Task: estimate the r²SCAN result for cleavage along the (010) plane of IrSi (space group Pnma) (MnP-type cell with c > a > b, cleaved at a 1.63 Å layer spacing, leaving Ir and Si atoms topmost on each of the two surfaces).
Answer: number of broken bonds per unit area 28.8 per nm² and P-wave modulus perpendicular to the plane 228 GPa

Task: estimate the r²SCAN result for t-phase HfO<sub>2</sub> (P42/nmc) with 6.25% Nd (cation-site basis) and 1.56% compensating O vacancies (O-site basis) (coherent with the (111) plane of the polar phase at +2% biaxial strain, in its own most stable orientation, one SQS supercell (Hf<sub>30</sub>Nd<sub>2</sub>O<sub>63</sub>)) (remark: the same calculation in r2SCAN+rVV10 missed its lab check; the tetragonal cell is distorted, and is tetragonal only on average).
Answer: ΔE relative to the polar Pca2_1 film 10.8 meV per formula unit

Q: What does r2SCAN ΔSCF on r2SCAN+rVV10 geometries give for an N atom (bonded to 2 C and Hf; one of 2 alike) of intact adsorbed HfCp(NMe2)3 on bare (110)-oriented molybdenum surface (at a coverage of 0.89/nm²) (remark: not checked against measurements; partly dissociated, with a bond stretched by over 18%)?
A: The core-level N 1s binding-energy shift (relative to N bonded to 2 C and Hf in gaseous HfCp(NMe2)3, a mean over 3 such atoms, after adding the adsorbate-free surface's work function) is -0.34 eV, the initial-state part of the N 1s shift (relative to N bonded to 2 C and Hf in gaseous HfCp(NMe2)3, a mean over 3 such atoms, after adding the adsorbate-free surface's work function) is 1.41 eV and the final-state (screening) part of the N 1s shift (relative to N bonded to 2 C and Hf in gaseous HfCp(NMe2)3, a mean over 3 such atoms, after adding the adsorbate-free surface's work function) is -1.75 eV.

Q: What does r²SCAN give for Ga-doped wurtzite CdSe (P6₃mc) with 6.25% of the Cd sites replaced by Ga (1.1×10²¹ cm⁻³) (r2SCAN+rVV10-optimized lattice of the undoped material, ordered uncharged dopants) (remark: not checked against measurements)?
A: The mean Δa/a<sub>0</sub> (free cell) is -0.081 %, the Δc/c upon cell relaxation is -0.189 %, the strain normal to the c axis if the cell were allowed to relax is -0.028 %, the solute lattice expansion coefficient (linear strain per solute number density) is -0.74 Å^3 and the calculated strain-induced band-gap shift (dopant lattice strain only) is 0.009 eV.

Q: What does ωB97M-V//ωB97X-D3(BJ) give for the gas-phase dissociation WHEt5⁺ (rearranged) → WHEt4 + C2H5⁺ (remark: not checked against measurements)?
A: The ΔE of dissociation at 0 K is 3.97 eV.

Q: What does DD-PBE0 on r2SCAN geometries give for an Ti atom dissolved interstitially in amorphous Si<sub>2</sub>N<sub>2</sub>O (net charge +1, Fermi energy at midgap, cell average over ground-state sites) (remark: not checked against measurements; a learned potential made the glass; the guest binds to a flaw of the glass in some cells; the glass settled further in some cells)?
A: The E<sub>sol</sub> (ref. free Ti atom) is -5.22 eV.

Q: What does rev-vdW-DF2 give for Al(CH<sub>3</sub>)<sub>3</sub>/Al<sub>3</sub>Ta(110) (Al termination, CH<sub>3</sub>O precoverage 8.6 nm⁻²) (1.4 nm² surface supercell) (remark: this method missed its lab check on clean surfaces; an adsorbed state may be short-lived; the layer has a lower arrangement that the search missed; it binds differently on the clean surface)?
A: The coverage-induced change in adsorption energy from the clean surface (positive if weaker) is 0.72 eV.

Q: What does RPBE//rev-vdW-DF2 give for the surface reaction CO<sub>2</sub>_ads → CO_ads + O_ads on Ir(211) with 9.1 × 10¹⁴ cm⁻² of preadsorbed O (1.09 nm² surface supercell) (remark: the layer has a lower arrangement that the search missed; the layer rearranges into a higher form than its reference, and a lower one may exist; the search may have missed a lower arrangement of the layer)?
A: The E<sub>TS</sub> relative to the gas-phase reactant is 2.25 eV.

Q: What does LAK on r2SCAN geometries give for an O atom (bonded to 4 In; 2.36 Å from the defect) at an O vacancy with one H 2.9 Å away (charge -1; as H on metal; the missing O was bonded to 2 In, 1 Ga and 1 Zn; the metals nearest to the vacant site are In at 1.4 Å, Ga at 1.7 Å, In at 2.5 Å, Zn at 2.5 Å and In at 3.6 Å) in amorphous InGaZnO_x (In/Ga/Zn molar ratio 3/1/1) (remark: such values missed their lab check; a learned potential made the glass; metals trap two of the electrons, and in HSE06 such forms are almost never as stable as charge +1)?
A: The ¹⁷O QCC (C_Q) is 2.18 MHz.

Q: What does r²SCAN give for TiN (space group Fm-3m) (relaxed [111] tensile loading at a fixed hydrostatic pressure of 8 GPa, with the pressurized crystal as the stress and strain reference) (remark: past the first instability in r2SCAN)?
A: The length of the most stretched Ti–N bond at 17.5% tensile strain is 2.184 Å.

Q: What does HSE give for a substitutional Mg dopant complexed with a substitutional Sn dopant in C (space group Fd-3m) (lowest-energy configuration for each charge state)?
A: The ΔE<sub>f</sub> (q = 0) at a hydrostatic volume change ΔV/V<sub>0</sub> = -1.5% is 993 meV, the ΔE<sub>f</sub> (q = 0) at a hydrostatic volume change ΔV/V<sub>0</sub> = +1.5% is -971 meV, the change in defect formation energy at -2% biaxial strain in the (001) plane, most favorable orientation, charge state 0 is 2343 meV, the change in defect formation energy at +2% biaxial strain in the (001) plane, most favorable orientation, charge state 0 is -2264 meV, the change in defect formation energy at -1% strain under uniaxial stress along [110] for charge state 0, most favorable orientation is 402 meV and the change in defect formation energy at +1% strain under uniaxial stress along [110] for charge state 0, most favorable orientation is -734 meV.

Q: What does r2SCAN + harmonic transition-state theory give for an O vacancy near the Al<sub>2</sub>O<sub>3</sub>/In-terminated InP(001) interface (1.1 Å into the amorphous Al2O3 from interface 1, the upper cation-terminated (001) face of InP against Al2O3, total charge +1, reaction: H in the O vacancy → the vacancy + H on a nearby anion) (remark: one path at one site in one model; the end is hardly a minimum; the products have a lower arrangement; the end differs between HSE06 and r2SCAN; only H's modes are counted, with one too many at the saddle; no tunnelling; not checked against measurements)?
A: The hydrogen-to-deuterium isotope effect on the backward reaction rate at 125 °C is 1.0 and the hydrogen-to-deuterium isotope effect on the backward reaction rate at 400 °C is 1.0.

Q: What does r2SCAN+rVV10 give for the etch step (*Ge)(*Si)GeF2 + HF(g) + H2O(g) → (*Ge)GeF3 + *SiH + H2O(g) (HF breaking the Ge-Si back bond, with H2O as the proton's relay; once the site has reacted with 1 HF) on Si<sub>0.5</sub>Ge<sub>0.5</sub>(100)(2×1) with two H per dimer (one on each atom) (reacting Ge with initial Ge–F 1.75, 1.77 Å, Ge–Si 2.39 Å and Ge–Ge 2.43 Å, 2.39 Å bond cleaved, 1.22 nm² supercell) (remark: one random arrangement of the alloy)?
A: The zero-point contribution to the activation barrier measured from the adsorbed reactant is -0.12 eV, the zero-point energy correction to the TS energy with respect to the isolated reactants is 0.05 eV, the vibrational zero-point term in the energy of co-adsorption of both unreacted molecules is 0.17 eV and the zero-point vibrational energy (ZPVE) correction to the reaction energy, with reactants and products at infinite separation is 0.02 eV.

Task: estimate the r2SCAN+rVV10 result for a bilayer of α-In<sub>2</sub>Se<sub>3</sub>-type Al<sub>2</sub>Se<sub>3</sub> (fourfold side down) on α-In<sub>2</sub>Se<sub>3</sub>-type Al<sub>2</sub>Se<sub>3</sub> (fourfold side up) sliding from AcBbA BcCaB to AcBbA CaAbC stacking (stacking order: bottom → top, anions: uppercase) (remark: not checked against measurements).
Answer: lattice const. (fixed to the 1L value) 3.748 Å, absolute electrostatic potential step across an isolated α-In<sub>2</sub>Se<sub>3</sub>-type Al<sub>2</sub>Se<sub>3</sub> layer on this lattice 1.949 V, change in electrostatic potential difference across the slab (vacuum above minus vacuum below) -15.4 mV, switchable vertical polarization in 2D (half the absolute difference in areal dipole density between the two states) 0.068 pC/m, E<sub>b</sub> 14.84 meV Å⁻² and theoretical shear strength for interlayer slip 265 MPa

Task: estimate the HSE06-D3(BJ)//r2SCAN+rVV10 result for the etch step (*NH)2(*O)Si(OH) + HF(g) + HF(g) → (*NH)2(*O)SiF + HF(g) + H2O(g) (HF replacing OH, with a second HF as the proton's relay) on amorphous Si<sub>2</sub>N<sub>2</sub>O with surface concentrations [NH<sub>2</sub>] = 1.7 nm⁻², [OH] = 3.4 nm⁻² and [NH] = 3.4 nm⁻² (Si site with initial bond lengths Si-O 1.62, 1.66 Å and Si-N 1.70, 1.73 Å, breaking the 1.62 Å bond, 1.18 nm² cell) (remark: r2SCAN+rVV10 missed its lab check on barriers; a higher saddle may lie on the way; its edge-sharing tetrahedra may be unusually reactive; one patch of a glass that a learned potential made; one site of one small amorphous model; the saddle covers only a later part of the step; the surface is metastable, as it has a lower form).
Answer: E<sub>act</sub> (adsorbed reactants → TS) 1.58 eV and TS energy relative to isolated reactants -0.01 eV

Q: What does r²SCAN give for a Zn atom (bonded to 5 O; 3.75 Å from the defect) at interstitial H (charge -1; as H on metal; nearest metals Zn at 1.6 Å, Zn at 1.7 Å, Zn at 2.0 Å, Zn at 2.6 Å and Zn at 3.4 Å) in amorphous indium zinc oxide with an atomic In:Zn ratio of 1:3 (remark: such values missed their lab check; a learned potential made the glass; usually not the lowest form at this charge; the sign means little, as η is near 1)?
A: The ⁶⁷Zn NQCC (C_Q) is -16.7 MHz and the EFG asymmetry parameter η is 0.93.

Task: estimate the LC-ωPBE-D3(BJ)/SMD//B3LYP-D4 result for the aqueous cleavage of the Si-Sb bond of Si(OH)3-SbH2 (a cluster model of antimony-doped silicon) by HF (3 further explicit waters, etchant at 1 mol/L, associative path) (remark: this method missed its lab check).
Answer: free energy of the pre-reaction complex with respect to the isolated reactants at 25 °C 21.2 kJ mol⁻¹, Gibbs activation energy ΔG‡ of TS1 measured from the separate reactants (2 H transfers with formation of the Si-F bond, 25 °C) 52.5 kJ mol⁻¹, G(first intermediate, adduct) − G(separated reactants) at 25 °C 41.2 kJ mol⁻¹, Gibbs free energy of TS2 (Si–Sb bond cleavage) relative to the separated reactants at 25 °C 59.0 kJ mol⁻¹, second-intermediate free energy referenced to the free reactants (bond broken, entering group bonded to the centre, 25 °C) 24.6 kJ mol⁻¹ and G<sub>rel</sub> of the 3rd TS (H transfer, T = 25 °C, zero at separated reactants) 29.0 kJ mol⁻¹

Task: estimate the rev-vdW-DF2 result for an ordered monolayer of the thiol C12H23F3S (R-SH → RS* + ½ H2, R = 12,12,12-trifluorododecyl) on bare Pt(111) (3.75 molecules per nm², 1 per cell).
Answer: number of gauche dihedrals in the tail chains 0 per cell, average number of bonds to the surface 3 per molecule and mean d(S_mol–Pt_surf) 2.51 Å

Task: estimate the HSE result for Ca+Nb co-substituted ZrO<sub>2</sub> with the tetragonal P42/nmc structure (cation-site fractions: 6.25% Ca, 12.5% Nb) (fully relaxed Zr<sub>26</sub>Nb<sub>4</sub>Ca<sub>2</sub>O<sub>64</sub> supercell, one special quasi-random structure) (remark: not checked against measurements; the tetragonal cell is distorted, and is tetragonal only on average; the cell is held, and may deform if free).
Answer: mean electronic dielectric constant 4.67

Task: estimate the HISS result for Cl on O's site in amorphous In-Zn oxide (In:Zn = 1:2) (at an O site originally bonded to Zn at 1.96 Å, Zn at 2.03 Å, In at 2.06 Å, In at 2.46 Å) (remark: a learned potential made the glass; not checked against measurements; one site in one model; includes a lasting rearrangement of the glass).
Answer: Fermi level, counted upwards from the conduction band minimum, at which the ion takes two electrons and parts into a neutral O vacancy and a distant ion (charge +1) 0.19 eV

Q: What does RPBE on rescaled r2SCAN geometries give for He migration by the interstitial mechanism in VSi2 (space group P6222) (remark: not checked against measurements; reaching this path from the most stable site may cost more)?
A: The migration barrier for 3D diffusion without ZPE correction is 0.30 eV and the ZPE-corrected 3D migration barrier (ZPE from r2SCAN) is 0.27 eV.

Q: What does RPBE//rev-vdW-DF2 give for the reaction Ni(CH2CHCH2)(Cp)* → Ni(CH2CCH2)(Cp)* + H* on Ni-terminated δ-Ni2Si(100) (axes b < a < c) precovered with 2.9 N(CH3)2 per nm² (1.05 nm² surface supercell) (remark: the layer rearranges into a higher form than its reference, and a lower one may exist)?
A: The E<sub>TS</sub> relative to the gas-phase reactant is 2.77 eV.

Q: What does r²SCAN give for an O atom (bonded to 2 Ga and 1 Zn; 2.33 Å from the defect) at interstitial H (charge -1; as a hydroxyl; nearest metals Ga at 2.4 Å, Ga at 2.6 Å, Zn at 2.7 Å, Ga at 2.8 Å and Ga at 2.8 Å) in amorphous Ga-Zn oxide (Ga:Zn = 1:1) (remark: not checked against measurements; a learned potential made the glass; metals trap two of the electrons; without the cell's charged background, about 0.2 eV higher per unit of positive charge; with the core hole its sign may differ)?
A: The ΔE<sub>B</sub>(O 1s, initial state) with respect to the pristine-film O average is -0.46 eV and the defect-induced initial-state shift in the O 1s binding energy of the same atom is -0.10 eV.

Task: estimate the RPBE//rev-vdW-DF2 result for the Cl adatom on SiCl-precovered, Si-terminated NbSi<sub>2</sub>(10-12) (3.9 SiCl per nm²) (1.53 nm² surface supercell) (remark: the same calculation in rev-vdW-DF2 missed its lab check on clean surfaces).
Answer: adsorbate binding energy (negative = attractive) -2.77 eV and coverage-induced change in adsorption energy from the clean surface (positive if weaker) 0.46 eV